Calculated properties

Crystal & Symmetry & Case & Method & Remark & Result \\
\hline
alpha-cristobalite SiO₂ (101) surface carrying 4.9 × 10¹⁴ single silanols/cm² & - & band of the rock of CH3 bonded to Si (mixed with the antisymmetric Si-C stretch of CH3 bonded to Si; the 2nd highest in wavenumber of 3 such; 2 modes per cell) at the reacting site before the step O-SiMe3* + MgCp2 → O-Mg(C5H5)* + Si(C5H5)Me3 (earlier: SiMe3(NMe2) binds at O-H and loses NMe2 as HNMe2), 1.6 nm² cell & r2SCAN+rVV10 & such values missed their lab check in r2SCAN+rVV10 & intensity-weighted mean harmonic frequency 763 cm⁻¹; harmonic wavenumber with deuterium substituted for hydrogen 621 cm⁻¹ \\
hydroxyl-covered (0001) face of alpha-Al₂O₃ with 15.3 bridged OH groups/nm² & - & band of the Al-O stretch of OH bonded to two Al (3 modes per cell) at the reacting site after the step O-SiMe3* + Al2Me6 → O-Al2Me5* + SiMe4 (earlier: SiMe3(NMe2) binds at O-H and loses NMe2 as HNMe2), 1.4 nm² cell & r2SCAN+rVV10 & such values missed their lab check in r2SCAN+rVV10; the product may have lower forms; less sure, as it couples to atoms that were held & intensity-weighted mean harmonic frequency 673 cm⁻¹ \\
bare germanium (001) surface with a 2×1 reconstruction & - & band of the antisymmetric C-H stretch of CH3 bonded to Si (2 modes per cell) at the reacting site after the step SiH3CH3(g) → SiH2CH3* + H* (at the two atoms of one dimer (bare Ge and bare Ge)), 2.6 nm² cell & rev-vdW-DF2 & the product may have lower forms & intensity-weighted mean harmonic frequency 3009 cm⁻¹ \\
wurtzite GaN & P6₃mc & Be–As complex (Beᵢ–As(N)), charge +2, Cs symmetry, local vibrational mode: the highest of 7 & r2SCAN & may lie within the host's longitudinal optical band & harmonic vibrational wavenumber 781 cm⁻¹ \\
amorphous InGaZnO4 with 6.9 OH per nm² & - & band of the O-H stretch of OH bonded to Ga and In (one mode per cell) at the reacting site before the step O-HfCl3* + H2O → O-HfCl2(OH)* + HCl (earlier: HfCl4 binds at O-H and loses Cl as HCl), 1.2 nm² cell & PBEsol & such values missed their lab check in r2SCAN+rVV10; one small patch, and a learned potential made the glass; other bonds also changed, which the equation doesn't show & ω_harm 3664 cm⁻¹ \\
(1̄11)-oriented monoclinic HfO₂ with a bare surface & - & band of the antisymmetric C-H stretch of CH3 bonded to N (the 3rd highest in wavenumber of 3 such; 2 modes per cell) at the reacting site after the step SiMe2(NMe2)2 → SiMe2(NMe2)* + NMe2*, 1.3 nm² cell & r2SCAN+rVV10 & such values missed their lab check in r2SCAN+rVV10; the product may have lower forms & intensity-weighted mean harmonic frequency 2922 cm⁻¹; Morse estimate of the anharmonic vibrational wave number 2783 cm⁻¹; harmonic wavenumber with deuterium substituted for hydrogen 2162 cm⁻¹ \\
β-Si₃N₄(0001) with 6.0 NH₂/nm² and 6.0 NH/nm² & - & band of the bend of NH bonded to two Si (the lower in wavenumber of 2 such; one mode per cell) at the reacting site before the step N-H* + Ru(EtCp)(dmpd) → N-Ru(EtCp)* + Hdmpd (dmpd = 2,4-dimethylpentadienyl), 1.5 nm² cell & rev-vdW-DF2 & such values missed their lab check in r2SCAN+rVV10; less sure, as it couples to atoms that were held & ω_harm 781 cm⁻¹ \\
otherwise H-saturated Si(110) surface & - & band of the bend of SiH bonded to three Si (mixed with the bend of SiH bonded to Ge and two Si; 4 modes per cell) beside the reacting site before the step SiH2Cl2(g) → SiH2Cl* + Cl* (at two bonded surface atoms (bare Si and bare Ge)), 1.3 nm² cell & r2SCAN+rVV10 & - & intensity-weighted mean harmonic frequency 625 cm⁻¹; harmonic wavenumber with deuterium substituted for hydrogen 467 cm⁻¹ \\
bare Ru(0001) & - & band of the rock of CH3 bonded to N (mixed with the antisymmetric N-C stretch of CH3 bonded to N; the 2nd highest in wavenumber of 4 such; 10 modes per cell) at the reacting site after the step Hf(NMe2)4 → Hf(NMe2)3* + NMe2*, 1.0 nm² cell & r2SCAN+rVV10 & such values missed their lab check in r2SCAN+rVV10; the product may have lower forms & intensity-weighted mean harmonic frequency 1094 cm⁻¹; harmonic wavenumber with deuterium substituted for hydrogen 859 cm⁻¹ \\
wurtzite AlN & P6₃mc & N–N complex (Nᵢ–Nᵢ), charge -2, Cs symmetry, local vibrational mode: the highest of 2 & RPBE at r2SCAN's lattice & - & harmonic vibrational wavenumber 1023 cm⁻¹ \\